Relaxed structures from a DFT study of N on Si's site at the C core of the 90° Shockley partial in SiC (F-43m)

They can include metastable forms and reference structures, such as a clean host or a free molecule. Learned potentials proposed many of the starting structures, and made any amorphous part.

The defect in the dipole's cell (C288NSi287, charge +1), relaxed in r2SCAN:
576
Lattice="15.0888 -15.1411 0.0158 16.9147 15.1411 -0.0209 0 0 12.3218" pbc="T T T"
Si 17.458 -12.286 0.011
C 8.445 -7.884 0.015
Si 20.904 -7.259 0.006
C 20.928 -5.383 0.012
Si 6.601 -4.696 0.011
C 22.754 -2.905 0.032
C 27.842 -2.916 0.006
C 6.524 -2.804 0.006
C 12.197 -2.82 0.001
C 17.544 -2.844 0
Si 2.873 -2.197 0.011
Si 14.034 -2.195 0.003
C 2.614 -0.309 0.032
C 14.293 -0.311 0.005
Si 0.81 0.321 0.003
Si 6.05 0.361 0.017
C 16.276 2.212 -0.001
C 27.268 2.156 0.001
Si 18.078 2.842 -0.005
Si 29.045 2.831 -0.009
Si 12.822 2.902 0.001
C 18.152 4.732 0.001
C 23.551 4.671 0.025
C 12.863 4.769 0.007
Si 19.95 5.35 0.003
Si 25.353 5.328 0.003
Si 14.627 5.379 0.004
C 19.966 7.249 0.002
C 14.631 7.257 0.007
Si 11.096 7.857 0.012
Si 16.398 7.888 0
Si 21.757 7.884 0.006
C 11.043 9.717 0.027
C 16.358 9.774 -0.004
C 21.73 9.787 -0.004
Si 12.811 10.359 -0.005
Si 18.125 10.408 -0.007
C 18.028 12.297 -0.016
Si 14.47 12.908 -0.019
Si 10.912 0.506 0.139
Si 23.544 2.743 0.058
Si 24.525 -2.326 0.173
C 25.053 -0.506 0.6
Si 8.812 0.508 1.167
C 26.587 -0.495 1.312
C 9.411 -2.73 1.449
C 13.052 -12.935 1.544
Si 14.815 -12.295 1.549
C 14.74 -10.405 1.548
C 20.03 -10.367 1.531
Si 16.507 -9.772 1.548
C 11.135 -7.885 1.546
C 16.495 -7.884 1.546
C 21.774 -7.881 1.539
Si 12.935 -7.252 1.547
Si 18.262 -7.252 1.546
Si 23.538 -7.289 1.546
C 12.976 -5.35 1.546
C 18.298 -5.37 1.544
C 23.536 -5.442 1.534
C 7.552 -5.298 1.547
Si 9.37 -4.66 1.508
Si 14.782 -4.728 1.544
C 20.152 -2.871 1.542
C 14.883 -2.835 1.548
Si 16.697 -2.204 1.54
Si 11.339 -2.148 1.528
C 22.172 -0.39 1.487
C 16.937 -0.319 1.527
Si 18.759 0.311 1.5
Si 30.172 0.312 1.509
C 3.26 2.228 1.533
C 13.645 2.224 1.543
C 18.961 2.196 1.527
C 8.447 2.324 1.466
Si 26.272 2.728 1.549
Si 20.796 2.795 1.53
Si 4.981 2.902 1.517
Si 15.423 2.852 1.542
Si 10.194 2.958 1.523
C 15.492 4.739 1.544
C 20.849 4.701 1.54
C 26.246 4.665 1.537
C 10.21 4.814 1.533
Si 6.694 5.4 1.509
Si 11.983 5.388 1.544
Si 17.273 5.368 1.541
C 22.669 7.247 1.547
C 17.287 7.258 1.542
Si 13.74 7.876 1.546
Si 19.07 7.888 1.54
C 13.694 9.752 1.544
C 19.037 9.784 1.536
Si 15.452 10.396 1.534
Si 20.819 10.428 1.535
C 15.366 12.28 1.523
Si 17.107 12.929 1.523
C 16.884 14.821 1.517
Si 11.134 -9.803 1.55
Si 7.547 -7.232 1.558
Si 20.066 -4.752 1.552
Si 25.284 -4.834 1.621
C 3.823 -2.815 1.555
Si 21.923 -2.273 1.56
Si 26.965 -2.327 1.554
Si 5.609 -2.145 1.568
C 5.335 -0.257 1.613
C 11.755 -0.293 1.591
Si 3.479 0.342 1.563
Si 13.499 0.332 1.561
Si 22.657 5.323 1.564
C 11.976 7.252 1.554
C 25.262 -2.995 1.715
C 24.385 2.102 1.652
Si 23.921 0.231 1.864
C 9.09 -0.272 2.893
Si 8.601 -2.102 3.021
C 29.276 -0.336 3.009
Si 21.341 0.266 3.018
Si 27.403 0.267 2.961
Si 7.576 2.949 3.015
C 7.576 4.805 3.043
C 15.714 -12.927 3.088
Si 17.464 -12.288 3.092
C 12.053 -10.421 3.088
C 17.395 -10.403 3.087
Si 13.836 -9.781 3.087
Si 19.148 -9.763 3.082
C 8.446 -7.884 3.095
C 13.828 -7.886 3.086
C 19.132 -7.889 3.084
Si 15.611 -7.256 3.086
Si 20.892 -7.277 3.082
Si 10.241 -7.23 3.083
C 15.652 -5.365 3.085
C 20.905 -5.418 3.086
C 10.263 -5.301 3.071
Si 22.664 -4.843 3.094
Si 12.088 -4.701 3.087
Si 17.433 -4.734 3.084
Si 6.653 -4.639 3.093
C 22.679 -3.022 3.091
C 27.844 -2.901 3.102
C 12.168 -2.802 3.097
C 17.538 -2.848 3.082
C 6.646 -2.669 3.091
Si 2.865 -2.2 3.088
Si 14.026 -2.189 3.092
Si 19.325 -2.222 3.079
C 2.621 -0.308 3.087
C 14.297 -0.306 3.112
C 19.548 -0.337 3.057
Si 0.821 0.322 3.069
Si 16.104 0.324 3.087
Si 10.861 0.355 3.092
C 16.285 2.212 3.079
C 21.661 2.15 3.095
C 27.244 2.163 3.062
C 11.009 2.252 3.061
C 5.821 2.352 3.068
Si 18.086 2.84 3.073
Si 29.035 2.82 3.059
Si 12.786 2.861 3.077
C 12.838 4.744 3.085
C 18.159 4.732 3.078
C 23.549 4.678 3.127
Si 25.355 5.328 3.085
Si 9.335 5.409 3.075
Si 14.613 5.366 3.083
Si 19.958 5.351 3.082
C 14.619 7.249 3.086
C 9.328 7.265 3.085
C 19.977 7.258 3.079
Si 11.099 7.853 3.104
Si 16.39 7.883 3.081
Si 21.773 7.901 3.084
C 11.076 9.704 3.131
C 16.346 9.77 3.077
C 21.762 9.826 3.075
Si 12.816 10.362 3.095
Si 18.118 10.404 3.073
C 18.022 12.294 3.064
Si 14.463 12.918 3.055
Si 6.013 0.5 3.215
Si 23.535 2.755 3.182
Si 24.359 -2.346 3.266
C 23.845 -0.516 3.728
Si 8.105 0.513 4.252
C 22.307 -0.508 4.403
C 26.734 -0.38 4.545
C 13.039 -12.938 4.621
Si 14.809 -12.301 4.627
C 14.736 -10.409 4.628
C 20.029 -10.363 4.631
Si 11.153 -9.779 4.629
Si 16.505 -9.775 4.627
C 11.145 -7.872 4.623
C 16.492 -7.887 4.627
C 21.775 -7.879 4.623
Si 18.26 -7.256 4.623
Si 23.538 -7.277 4.646
Si 7.546 -7.233 4.636
Si 12.941 -7.246 4.626
C 18.294 -5.376 4.626
C 7.552 -5.302 4.632
C 12.982 -5.35 4.625
Si 20.06 -4.765 4.62
Si 9.368 -4.662 4.623
Si 14.786 -4.728 4.628
C 20.138 -2.894 4.622
C 3.805 -2.833 4.623
C 14.891 -2.839 4.626
C 9.404 -2.732 4.619
Si 21.906 -2.329 4.608
Si 26.96 -2.268 4.631
Si 16.701 -2.204 4.623
Si 5.574 -2.147 4.628
C 16.941 -0.319 4.623
Si 3.417 0.333 4.646
Si 13.434 0.343 4.647
Si 18.742 0.315 4.603
Si 30.153 0.31 4.569
C 3.253 2.228 4.622
C 13.633 2.226 4.62
C 18.949 2.201 4.618
C 8.436 2.326 4.55
Si 15.42 2.848 4.617
Si 20.777 2.81 4.623
Si 26.342 2.808 4.635
Si 4.977 2.908 4.62
Si 10.188 2.913 4.602
C 15.49 4.736 4.621
C 20.842 4.711 4.628
C 26.282 4.711 4.621
C 10.205 4.787 4.617
Si 22.65 5.336 4.648
Si 6.695 5.399 4.594
Si 11.977 5.378 4.63
Si 17.273 5.364 4.619
C 11.973 7.246 4.645
C 17.286 7.255 4.619
C 22.666 7.255 4.63
Si 13.739 7.87 4.63
Si 19.069 7.883 4.619
C 13.695 9.745 4.635
C 19.033 9.777 4.612
Si 15.451 10.397 4.618
Si 20.814 10.419 4.613
C 15.364 12.286 4.602
Si 17.108 12.93 4.601
C 16.887 14.823 4.583
C 23.538 -5.425 4.676
Si 25.291 -4.821 4.69
C 25.277 -2.973 4.74
Si 11.296 -2.15 4.651
C 5.162 -0.283 4.682
C 11.574 -0.263 4.694
C 24.56 2.139 4.738
Si 24.991 0.26 4.947
C 7.825 -0.282 5.961
Si 8.319 -2.137 6.093
C 19.636 -0.341 6.105
C 29.36 -0.339 6.125
Si 21.516 0.24 6.052
Si 27.57 0.266 6.078
C 21.694 2.139 6.143
C 5.873 2.259 6.145
Si 7.586 2.936 6.103
C 7.576 4.796 6.13
C 18.028 12.297 6.145
Si 14.469 12.909 6.143
C 15.709 -12.926 6.169
Si 17.458 -12.285 6.172
C 12.058 -10.413 6.171
C 17.397 -10.396 6.168
Si 13.841 -9.776 6.17
Si 19.148 -9.744 6.162
C 8.445 -7.883 6.177
C 13.832 -7.88 6.169
C 19.141 -7.868 6.164
Si 15.617 -7.252 6.169
Si 20.905 -7.257 6.16
Si 10.244 -7.239 6.164
C 15.666 -5.361 6.175
C 20.929 -5.381 6.164
C 10.276 -5.326 6.151
Si 22.677 -4.768 6.216
Si 6.601 -4.696 6.171
Si 12.095 -4.712 6.163
Si 17.455 -4.73 6.172
C 22.756 -2.903 6.183
C 27.839 -2.915 6.17
C 6.524 -2.804 6.166
C 12.197 -2.82 6.162
C 17.547 -2.843 6.166
Si 2.873 -2.197 6.171
Si 14.034 -2.194 6.164
Si 19.339 -2.217 6.152
C 2.614 -0.308 6.193
C 14.293 -0.311 6.164
Si 0.81 0.321 6.164
Si 16.091 0.325 6.152
Si 6.05 0.361 6.178
C 16.276 2.212 6.159
C 27.27 2.158 6.164
C 11.068 2.353 6.153
Si 23.546 2.748 6.226
Si 18.078 2.842 6.155
Si 29.047 2.832 6.153
Si 12.822 2.902 6.161
C 18.152 4.732 6.161
C 23.551 4.675 6.189
C 12.863 4.769 6.167
Si 19.951 5.35 6.165
Si 25.354 5.33 6.164
Si 9.334 5.405 6.161
Si 14.627 5.379 6.163
C 19.966 7.249 6.162
C 9.319 7.282 6.186
C 14.631 7.257 6.167
Si 11.094 7.86 6.192
Si 16.398 7.888 6.16
Si 21.757 7.885 6.167
C 11.038 9.722 6.234
C 16.357 9.774 6.156
C 21.731 9.787 6.156
Si 12.809 10.36 6.178
Si 18.125 10.408 6.152
Si 24.527 -2.32 6.326
Si 10.912 0.505 6.298
C 25.058 -0.505 6.759
Si 8.812 0.507 7.328
C 26.59 -0.492 7.473
C 9.411 -2.731 7.61
C 8.447 2.323 7.627
C 13.055 -12.933 7.706
Si 14.818 -12.292 7.71
C 14.745 -10.402 7.71
C 20.033 -10.362 7.692
Si 11.135 -9.803 7.712
Si 16.513 -9.766 7.708
C 11.135 -7.885 7.708
C 16.507 -7.877 7.709
C 21.776 -7.882 7.699
Si 12.935 -7.251 7.709
Si 7.546 -7.233 7.719
Si 18.278 -7.244 7.707
C 18.342 -5.364 7.726
C 7.551 -5.298 7.708
C 12.975 -5.349 7.709
Si 9.369 -4.66 7.669
Si 14.781 -4.726 7.71
Si 20.119 -4.734 7.706
C 20.156 -2.866 7.705
C 3.824 -2.814 7.716
C 14.883 -2.833 7.71
Si 21.93 -2.323 7.72
Si 26.969 -2.322 7.717
Si 16.696 -2.201 7.702
Si 5.609 -2.145 7.729
Si 11.338 -2.148 7.688
C 22.179 -0.425 7.66
C 16.935 -0.317 7.688
Si 3.48 0.343 7.724
Si 13.498 0.331 7.72
Si 18.756 0.312 7.659
Si 30.175 0.314 7.671
C 3.261 2.231 7.694
C 13.645 2.223 7.702
C 18.959 2.196 7.689
Si 26.272 2.725 7.711
Si 20.794 2.795 7.695
Si 4.982 2.904 7.678
Si 15.423 2.851 7.701
Si 10.198 2.95 7.685
C 15.493 4.738 7.703
C 20.847 4.7 7.704
C 26.246 4.663 7.699
C 10.217 4.802 7.7
Si 22.655 5.323 7.727
Si 6.696 5.398 7.669
Si 11.989 5.382 7.706
Si 17.274 5.368 7.701
C 11.985 7.247 7.719
C 22.668 7.248 7.709
C 17.288 7.259 7.701
Si 13.747 7.873 7.709
Si 19.071 7.888 7.7
C 13.708 9.75 7.709
C 19.038 9.785 7.696
Si 15.461 10.396 7.696
Si 20.82 10.429 7.695
C 15.368 12.281 7.684
Si 17.109 12.931 7.684
C 16.886 14.823 7.679
Si 23.521 -7.274 7.757
Si 25.269 -4.819 7.829
C 5.336 -0.256 7.774
C 11.755 -0.295 7.75
C 24.383 2.092 7.818
C 23.447 -5.372 7.897
C 25.262 -2.988 7.877
Si 23.924 0.212 8.026
C 9.091 -0.274 9.054
Si 27.404 0.266 9.121
C 15.72 -12.92 9.249
C 12.054 -10.421 9.249
C 17.408 -10.387 9.248
Si 13.839 -9.779 9.248
Si 19.165 -9.746 9.243
C 13.832 -7.883 9.247
C 19.168 -7.849 9.245
Si 15.617 -7.252 9.247
Si 20.948 -7.256 9.243
Si 10.239 -7.231 9.244
C 15.663 -5.362 9.246
C 10.261 -5.302 9.232
C 21.116 -5.343 9.249
Si 12.085 -4.701 9.248
Si 17.448 -4.729 9.246
C 17.54 -2.845 9.242
Si 2.866 -2.199 9.249
Si 19.323 -2.22 9.241
Si 8.601 -2.103 9.182
C 2.623 -0.306 9.248
C 19.542 -0.339 9.217
C 29.277 -0.335 9.17
Si 21.335 0.247 9.174
Si 0.824 0.326 9.231
Si 16.101 0.326 9.247
C 11.012 2.243 9.221
C 16.283 2.213 9.239
C 27.246 2.162 9.223
C 5.821 2.354 9.229
Si 18.084 2.84 9.234
Si 29.036 2.821 9.22
Si 7.577 2.945 9.176
Si 12.788 2.856 9.238
C 12.844 4.738 9.245
C 18.158 4.733 9.239
C 7.579 4.804 9.204
Si 25.353 5.324 9.246
Si 9.342 5.395 9.235
Si 14.618 5.364 9.244
Si 19.957 5.353 9.243
C 14.626 7.246 9.246
C 9.339 7.252 9.245
C 19.977 7.26 9.24
Si 16.395 7.882 9.242
Si 21.772 7.902 9.245
C 16.355 9.77 9.237
C 21.762 9.826 9.236
Si 18.123 10.405 9.234
C 18.024 12.295 9.225
Si 14.467 12.919 9.216
Si 17.47 -12.28 9.253
C 8.444 -7.887 9.256
N 22.668 -4.823 9.255
Si 6.653 -4.639 9.254
C 22.692 -3.239 9.274
C 27.848 -2.903 9.262
C 12.166 -2.802 9.258
C 6.646 -2.669 9.252
Si 14.024 -2.188 9.252
C 14.295 -0.305 9.273
Si 10.863 0.35 9.253
C 21.659 2.135 9.257
Si 23.531 2.747 9.342
C 23.546 4.672 9.287
Si 11.111 7.845 9.264
C 11.094 9.699 9.291
Si 12.833 10.361 9.255
Si 24.36 -2.41 9.429
Si 6.013 0.501 9.377
C 23.833 -0.584 9.877
Si 8.105 0.511 10.412
C 22.295 -0.573 10.533
C 23.456 -5.369 10.648
C 26.73 -0.385 10.703
Si 30.154 0.311 10.73
C 8.437 2.324 10.711
C 16.888 14.825 10.743
C 13.041 -12.937 10.782
Si 14.812 -12.298 10.788
C 14.74 -10.406 10.789
C 20.031 -10.36 10.792
Si 11.151 -9.783 10.789
Si 16.51 -9.77 10.788
C 11.144 -7.874 10.783
C 16.503 -7.881 10.785
C 21.778 -7.882 10.785
Si 18.274 -7.25 10.784
Si 23.523 -7.27 10.76
Si 7.545 -7.235 10.797
Si 12.94 -7.247 10.785
C 18.334 -5.373 10.767
C 7.551 -5.303 10.793
C 12.979 -5.35 10.783
Si 20.11 -4.75 10.789
Si 25.285 -4.812 10.807
Si 9.366 -4.663 10.784
Si 14.783 -4.727 10.784
C 20.135 -2.893 10.785
C 3.806 -2.833 10.784
C 14.889 -2.838 10.785
C 9.403 -2.733 10.78
Si 21.906 -2.391 10.777
Si 26.967 -2.27 10.791
Si 11.295 -2.151 10.813
Si 16.698 -2.201 10.783
Si 5.574 -2.146 10.789
C 5.162 -0.282 10.843
C 16.938 -0.318 10.783
Si 3.418 0.335 10.807
Si 13.434 0.343 10.81
Si 18.737 0.315 10.764
C 3.254 2.231 10.783
C 13.633 2.225 10.783
C 18.947 2.201 10.777
Si 15.42 2.848 10.779
Si 20.774 2.809 10.779
Si 26.338 2.797 10.794
Si 4.978 2.909 10.781
Si 10.192 2.904 10.76
C 15.49 4.736 10.783
C 20.84 4.71 10.786
C 26.278 4.703 10.781
C 10.213 4.774 10.77
Si 22.648 5.334 10.808
Si 6.698 5.395 10.756
Si 11.983 5.371 10.788
Si 17.273 5.364 10.78
C 11.983 7.238 10.8
C 17.287 7.255 10.781
C 22.665 7.253 10.79
Si 13.747 7.867 10.788
Si 19.069 7.884 10.781
C 13.711 9.742 10.788
C 19.034 9.778 10.774
Si 15.461 10.397 10.777
Si 20.814 10.419 10.774
C 15.367 12.286 10.762
Si 17.11 12.932 10.762
C 25.286 -2.978 10.905
C 11.574 -0.265 10.857
C 24.551 2.114 10.89
Si 24.98 0.229 11.1
C 7.825 -0.282 12.122
Si 21.506 0.236 12.205
Si 27.565 0.264 12.239
C 15.709 -12.926 12.331
C 12.057 -10.414 12.33
C 17.396 -10.396 12.329
Si 13.84 -9.777 12.33
Si 19.147 -9.744 12.326
C 13.831 -7.88 12.327
C 19.141 -7.869 12.326
Si 15.616 -7.253 12.326
Si 10.244 -7.24 12.325
C 15.664 -5.361 12.321
C 10.276 -5.327 12.311
Si 22.676 -4.77 12.318
Si 12.095 -4.713 12.323
Si 17.453 -4.731 12.32
Si 19.335 -2.219 12.32
Si 8.319 -2.137 12.254
C 19.631 -0.343 12.263
C 29.357 -0.339 12.284
Si 16.09 0.325 12.315
C 21.692 2.137 12.29
C 5.873 2.259 12.305
C 11.068 2.353 12.316
Si 7.586 2.935 12.263
C 7.576 4.795 12.289
Si 9.334 5.403 12.299
C 9.322 7.279 12.297
